Q: What does LDA give for a (0001) film of Fe2Co3 (about 10 Å thick ({111} on the underlying cubic axes), with Ru for the outermost Fe) (remark: doubtful)?
A: The work function Φ is 5.56 eV.

Task: estimate the r²SCAN result for In substituting for Bi (11-fold site) in a sheet of CuBi (1 in 16) (remark: doubtful).
Answer: work function Φ 3.90 eV

Task: estimate the HSE12s result for a (11-20)-oriented surface of Zr2Ga intermetallic (#194) (9.6 Å film).
Answer: work function Φ 4.03 eV

Task: estimate the r²SCAN+D3(BJ) result for the (100) surface of Sc5SiS5 (C2/m) (5.5 Å film).
Answer: work function Φ 3.89 eV

Q: What does r²SCAN+rVV10 give for a (100)-oriented surface of MnFe2Ni3 intermetallic (#12) (7.4 Å film)?
A: The work function Φ is 4.22 eV.

Task: estimate the r²SCAN result for a (100)-oriented surface of Ag4Cu intermetallic (#12) (9.4 Å film) (remark: doubtful: the k-mesh, or the interpolation on it, may be too coarse).
Answer: work function Φ 4.11 eV

Task: estimate the HSEsol result for the (010) surface of Y5ZrSb6 (C2/m) (19.3 Å film).
Answer: work function Φ 3.58 eV

Q: What does r²SCAN give for the (11-20) surface of SrAu6Ge (R-3m) (17.1 Å film)?
A: The work function Φ is 4.80 eV.

Q: What does r²SCAN give for the (100) surface of Pd4Sn (Fdd2) (9.6 Å film) (remark: doubtful: the cells may differ in a second way, such as a distortion that only some of them made, so their differences needn't come from the stated change)?
A: The work function Φ is 4.93 eV.

Task: estimate the r²SCAN result for a nanosheet of titanium zirconium molybdenum selenide (Ti2ZrMoSe8).
Answer: work function Φ 5.59 eV

Task: estimate the LDA result for a (0001)-oriented surface of Sc4RhNi2 intermetallic (#166) (7.2 Å film).
Answer: work function Φ 2.03 eV

Q: What does HSEsol+SOC give for a slab cut parallel to the (100) plane of BaAg3In intermetallic (about 8 Å thick)?
A: The work function Φ is 3.57 eV.

Task: estimate the HISS result for the (001) surface of IrCo (Pnma) (10.3 Å film) (remark: doubtful).
Answer: work function Φ 4.56 eV

Task: estimate the PBEsol+D3(BJ) result for a (100)-oriented surface of BaSrMg2Bi4 intermetallic (#107) (11.6 Å film).
Answer: work function Φ 3.34 eV

Task: estimate the HSE06 result for a (10-10)-oriented surface of scandium ruthenium germanide (Sc6RuGe2) (#189) (6.2 Å film).
Answer: work function Φ 3.04 eV

Task: estimate the PBEsol result for a (001)-oriented surface of PdPS (#198) (14.5 Å film).
Answer: work function Φ 5.24 eV